First-principles data

germanium monosulfide [R3m] (biaxially strained by -1% in the (0001) plane) was studied in DFT-LDA (remark: without LO-TO splitting), where its ω<sub>max</sub>(Γ) equals 148 1/cm.
Co<sub>2</sub>IrNb [P4/mmm] was studied in DFT-LDA (remark: without LO-TO splitting), where its ω<sub>max</sub>(Γ) equals 245 1/cm.
Within SevenNet-0+D3(BJ) (machine-learned potential), Ag2Si2O5 [P2] (remark: without LO-TO splitting) is found to have an ω<sub>max</sub>(Γ) of 1115 1/cm.
Within PET-OMat-S (machine-learned potential), Pb<sub>3</sub>Si<sub>5</sub> [Pmm2] (remark: without LO-TO splitting) is found to have an ω<sub>max</sub>(Γ) of 451 1/cm.
Within GGA-PBEsol, ordered ZnSe<sub>0.5</sub>S<sub>0.5</sub> [P-4m2] (biaxially strained by -1% in the (001) plane) (remark: without LO-TO splitting) is found to have an ω<sub>max</sub>(Γ) of 291 1/cm.
Within MACE-MPA-0 (machine-learned potential), Ti3AuC [Pm-3m] (remark: without LO-TO splitting) is found to have an ω<sub>max</sub>(Γ) of 460 1/cm.
Si<sub>2</sub>CGe [P3m1] (ε_[0001] = -1.2%, uniaxial) was studied in GGA-PBEsol (remark: without LO-TO splitting), where its ω<sub>max</sub>(Γ) equals 720 1/cm.
Within GGA-PBE, Mg2CdPAs [P3m1] (+2.4% biaxial strain in the (0001) plane) (remark: without LO-TO splitting) is found to have an ω<sub>max</sub>(Γ) of 261 1/cm.